DFT results

With PET-OMat-S (machine-learned potential), we obtain for MoNb3W2 (space group P2/m, monoclinic) a shear modulus (Hill average) of 64.62 GPa, a Young's modulus (Hill average) of 176.7 GPa, a Poisson's ratio (Hill average) of 0.367, a longitudinal speed of sound in a polycrystal of 5.057 km/s, a transverse speed of sound in a polycrystal of 2.316 km/s and an elastic Debye temperature of 301.9 K.
As measured, unstrained YVO4 (tetragonal, I41/amd) has a refractive index of 2.1 (single crystal, average index) and a size of the birefringence of 0.23 (single crystal, at 589 nm). Calculations on wakefieldite (yttrium vanadate) (biaxially strained by -4.5% in the (001) plane) with r²SCAN yield a lowest optical phonon at the zone centre (negative if imaginary) of -75.92 cm⁻¹, a mean electronic relative permittivity of 4.107, a long-wavelength refractive index (mean over directions) of 2.027 and a birefringence (extraordinary less ordinary index) of 0.175.
Calculations on Cl3I3Lu2 (space group P-6, hexagonal) with r²SCAN yield an elastic constant C33 of 93.10 GPa, an elastic constant C44 of 8.57 GPa and a Poisson's ratio (Hill average) of 0.224.
With GGA-PBEsol, we obtain for K2NaInBr4 (space group P2/m) a static dielectric constant of 9.3.
Calculations on Ag2BeS4Ti (space group I-42m, tetragonal) with PET-OMAD-S (machine-learned potential) yield a volume of 19.5 Å³ per atom.
Calculations on Ga4AsP3 (space group I-42m) with r²SCAN (remark: without LO-TO splitting) yield a highest zone-center phonon frequency of 380 cm⁻¹.
Calculations on Cd2S3Te2Zn3 (space group Cm, monoclinic) with GGA-PBEsol yield a calculated band gap of 0.55 eV.
With r2SCAN-L, we obtain for NiRu5 (space group P-6m2, hexagonal) (at p = 10 GPa) a volume of 12.9 Å³ per atom.
Calculations on Mg3ZnCd2Cl6 (space group C2/m) with HSE (remark: doubtful) yield a calculated band gap of 0.47 eV.
Calculations on GeSn9 (space group R3m, rhombohedral) with HISS yield a density of states within about 0.2 eV of the Fermi level of 0.032 states/eV per atom.
With BEEF-vdW, we obtain for Al9Ni2Ti (space group P-1, triclinic) a volume of 14.9 Å³ per atom.
Calculations on InGaAsBi (space group P3m1) with GGA-PBEsol yield a lowest optical phonon at the zone centre (negative if imaginary) of 29.75 cm⁻¹.